Computed values

- AuGeTe3Tl (space group P4/mcc), temperature: 300: r2SCAN proportion of heat-carrying phonon scattering due to four-phonon interactions in an r2SCAN BTE calculation at 300 K 15.1 %, thermal-conductivity-weighted median phonon mean free path at 300 K from r2SCAN BTE calculations 11.0 nm
- Cs2MgPbTe4 (space group Fddd): r²SCAN+rVV10 atomic volume 44.1 Å^3/atom
- KNbO6SrW (space group Pmmm): optB86b-vdW magnetization M 0.00 μB/atom
- AuGaSe2 (space group Ibam), temperature: 300: r²SCAN+rVV10 κL,c(300 K) from DFT (r2SCAN) + phonon BTE 6.08 W m⁻¹ K⁻¹
- Mo3N4Na (space group R3m): linear response in r²SCAN e-ph coupling parameter λ from the r²SCAN meta-GGA 0.53
- Cu12MgAl3S16 (space group I-43m): r2SCAN bulk modulus B 86 GPa
- B4Mg3O (space group P3m1): r2SCAN ΔHf -0.80 eV/atom
- AuO4P (space group C2/c): r2SCAN magnetization M 0.00 μB/atom
- CuLuTe2Ti3Zr2 (space group Amm2): r²SCAN+rVV10 ΔHf -0.57 eV/atom
- Mn2PtO6 (space group Pbcn): HSE06, on the structure from r²SCAN+U, of the electrons alone, at long wavelengths HSE06 refractive index 2.940, birefringence at the HSE06 level 0.176
- AgLaO2 (space group R-3m): r2SCAN fully quasi-harmonic mean linear thermal expansivity at T = 300 K computed with r2SCAN 2.6 10⁻⁶/K, percentage of the positive CTE contribution offset by negative-Grüneisen modes at 300 K (r2SCAN) 60 %
- BiPSn4Te4 (space group Cm), temperature: 300: self-consistent phonons (a learned potential corrected by r²SCAN, on DFT's structure as the potential relaxed it when warm) static frequency of the softest supercell mode at 300 K from SCPH with an r2SCAN-corrected MLIP 20 cm⁻¹, static-limit frequency of the lowest-lying mode that doubles the unit cell, from SCPH at 300 K with a machine-learned potential corrected to the r2SCAN level 20 cm⁻¹, static frequency of the lowest-lying zone-centre optic mode at 300 K by SCPH with an interatomic potential corrected to the r2SCAN level 33 cm⁻¹, static ω of the lowest optical phonon at Γ (if polar, T = 300 K, SCPH, r²SCAN-corrected ML potential) 33 cm⁻¹, SCPH anharmonicity parameter σ at T = 300 K with an interatomic potential corrected to the r2SCAN level 0.34, mean atomic volume at 300 K by SCPH with an r²SCAN-corrected machine-learned force field 31.55 Å^3/atom
- BiCoO5Rh2 (space group Cmcm): Meep, on r²SCAN+U WGP ER (λ = 365 nm) 16.3 dB, wire-grid polarizer transmittance at 365 nm 70 %
- BiF4H12N3Pb3Te4 (space group P3m1): HSE06 with spin-orbit coupling uniaxial spin fraction at the CB edge (HSE06) 50 %, HSE06 spin-splitting energy ΔE at the CBM 205 meV, bandgap calculated using HSE06 with SOC 0.15 eV, HSE06 VB-edge uniaxial spin fraction 50 %, VB-edge spin splitting Δv from HSE06 23 meV, HSE06 linear spin-splitting constant α_VBM 0.60 eV Å
- CdS (space group F-43m), temperature: 300: Boltzmann equation in PET-MAD, on a structure that the potential relaxed and DFT didn't wave-like tunneling fraction of κL at 300 K from the Boltzmann transport equation with a machine learning potential 1.28 %, four-phonon scattering rate normalized to the total rate for heat-carrying phonons at 300 K (BTE with MLP force constants) 42.0 %, thermal-conductivity-weighted median phonon mean free path at 300 K from the BTE with a machine-learning interatomic potential 173.0 nm, κ_lat (a axis, 300 K, MLIP-BTE) 14.21 W m⁻¹ K⁻¹, κ_lat along the b axis at 300 K from the phonon Boltzmann equation with a machine-learned potential 14.21 W m⁻¹ K⁻¹, lattice thermal conductivity along the c axis at 300 K (BTE, MLIP) 14.21 W m⁻¹ K⁻¹ [expt.: CdS (greenockite, P63mc): thermal conductivity = 14 W/(m K) (in the basal plane), thermal conductivity = 16 W/(m K) (along c)]
- AuRa (space group Pnma): r2SCAN modulus of elasticity in shear 14 GPa, Young modulus 36 GPa